Simulation summary

HISS predicts that magnesium on the aluminum site near the interface of a-Al$_{2}$O$_{3}$ on a-InGa$_{3}$Zn$_{2}$O$_{8}$ (0.0 Å from interface 1 in a-InGa$_{3}$Zn$_{2}$O$_{8}$, coordinated by 5 O) (remark: one site in one model; shallow levels aren't counted) has a stable charge state q at E$_{F}$ = E$_{V}$ (amorphous InGa$_{3}$Zn$_{2}$O$_{8}$) of 1 e and a thermodynamically stable charge state for E$_{F}$ at the a-InGa$_{3}$Zn$_{2}$O$_{8}$ CBM of -1 e. DD-PBE0 on HSE06 geometries predicts that Hf on Al's site next to a vacancy of O in θ-Al2O3 (C2/m) (charge 0, spin 1/2, on the Al site with 6 O at a mean 1.93 Å and the O site with 3 Al at a mean 1.79 Å, about Cs symmetry, nucleus: Hf with 5 O at 2.07 to 2.27 Å, part of the defect and with the most spin) (remark: hardly checked against measurements for such a metal; the orbital term is left out, and may be large; the isotropic part lacks core polarization) has a ¹⁷⁷Hf Fermi contact hyperfine interaction of 26.3 MHz and a ¹⁷⁷Hf dipolar HFC A$_{dip}$ (A∥ = A$_{iso}$ + 2A_dip) of -17.2 MHz. optB88-vdW on rev-vdW-DF2 geometries gives an ordered monolayer of the phosphonic acid C12H11O3P (R-PO(OH)2 → RPO3H* + ½ H2, R = biphenyl-4-yl) on clean Co(0001) (2-molecule cell, 4.76 molecules/nm²) (remark: this kind of calculation missed its lab check; such changes were mostly too negative; noisy by about 0.05 eV) a ΔΦ of -2.55 eV. r2SCAN ΔSCF on r2SCAN+rVV10 geometries gives a surface O atom (bonded to H, and to Sn of the adsorbate; accepting an H bond from O; 0.5 Å above the adsorbate-free surface's top heavy atom) beside the adsorbed product of the step O-Sn(NMe2)3* + H2O → O-Sn(NMe2)2(OH)* + HNMe2 (earlier: Sn(NMe2)4 binds at O-H and loses NMe2 as HNMe2) on OH-covered β-Ga$_{2}$O$_{3}$(010) (terminal hydroxyl density 5.8 nm⁻², bridging hydroxyl density 5.8 nm⁻²) (coverage = 0.73/nm2) (remark: its lab check passed, but had no case like this; the product may have lower forms) a binding energy E$_{b}$ of the oxygen 1s level with respect to the vacuum level of the surface without adsorbates (calibrated to one measured line) of 536.65 eV, an O 1s core-level shift with respect to the substrate line of 0.91 eV, an initial-state contribution to the O 1s core-level shift relative to the substrate peak of -0.07 eV and a final-state contribution to the O 1s core-level shift relative to the substrate peak of 0.98 eV. optB88-vdW//rev-vdW-DF2 gives N$_{2}$ adsorbed on the Mo(110) surface with 2.3 preadsorbed Cp ligands per nm² (surface cell area 1.75 nm²) (remark: the same calculation in rev-vdW-DF2 missed its lab check on clean surfaces; the clean surface's cell may differ in width) a ΔE$_{ads}$ relative to the clean surface (positive = weaker adsorption) of -0.02 eV. one-shot HSE06 on r2SCAN+rVV10 orbitals and geometries gives a free-standing (100) film of 12 cation layers cut from tetragonal (P42/nmc) Hf0.5Zr0.5O2 (indexed on a 3.6 × 3.6 × 5.2 Å cell, Hf and Zr in alternate planes, bare) (remark: not checked against measurements) a surface energy σ (mean of both faces) of 1.24 J/m^2. ωB97M-V//r2SCAN+rVV10 predicts that the reaction Sc(Me2amd)* + 2 F* → Sc vacancy + ScF2(Me2amd)(g) (Me2amd = N,N'-dimethylacetamidinate) at a top Sc atom (originally bonded to 6 F) on ScF3(100) at its sixfold site (1.62 nm² cell) (remark: not checked against measurements; includes a rearrangement of the surface; the vacancy's form may be peculiar to r2SCAN+rVV10) has a desorption energy (E$_{des}$) of the etch product of 4.73 eV. r2SCAN+rVV10 gives (Li, Si)-codoped GaN in the rocksalt structure (2.08% and 4.17% of cation sites, respectively) (σ = 0, single SQS configuration, Ga$_{45}$Si$_{2}$LiN$_{48}$) (remark: not checked against measurements) a unit-cell dimension a of 4.199 Å. r2SCAN+rVV10 with PBEsol's Born charges and ε∞ predicts that Ba-alloyed rock-salt MgO containing 4 Ba in place of Mg per 16 formula units (constant-strain, single-domain values at 0 K for one stress-free quasirandom P1 structure, pseudocubic axes ordered a ≤ b ≤ c) (remark: this method missed its lab check; the rock-salt cell is probably only metastable; the rock-salt cell is partly reconstructed; r2SCAN+rVV10 misses the rise in permittivity seen in real (Be,Mg)O films) has a static dielectric constant along a of 14.7. rev-vdW-DF2 gives Hf(CpH)(NH2)Cp adsorbed on Hf/N-terminated HfN(100) a total net Bader charge summed over the adsorbate atoms of -0.51 e, an adsorption-induced work function shift Δφ for a surface area of 1.54 nm² per adsorbate of 0.03 eV and a highest adsorbate normal-mode frequency (harmonic approximation) of 3441 cm-1. harmonic transition-state theory on rev-vdW-DF2 predicts that Zr(CH$_{3}$C(CH$_{2}$)CH$_{3}$)Cl$_{3}$* ⟶ ZrCl$_{3}$* + CH$_{3}$C(CH$_{2}$)CH$_{3}$* over the Al termination of D023-type ZrAl$_{3}$(110) (remark: this method missed its lab check on barriers) has a 200 °C forward rate constant, log10(k/s⁻¹) of 0.9, a 300 °C forward rate constant, log10(k/s⁻¹) of 3.1, a 400 °C forward rate constant, log10(k/s⁻¹) of 4.7 and a log10 of the site-normalized backward rate constant in s⁻¹ at unit coverages, 300 °C of 6.4. DFT-PBEsol predicts that the band of the O-H stretch of OH bonded to Si (one mode per cell) at the reacting site after the step O-HfCl3* + MeNH2 → O-HfCl2(NHMe)* + HCl (earlier: HfCl4 binds at O-H and loses Cl as HCl) on hydroxylated (101) face of α-cristobalite SiO$_{2}$ with 4.9 OH nm⁻² present as single silanols (cell area 1.6 nm²) (remark: not checked against measurements; another conformer than in r2SCAN+rVV10; the product may have lower forms) has an infrared intensity per cell for polarization perpendicular to the surface of 1.3 km/mol.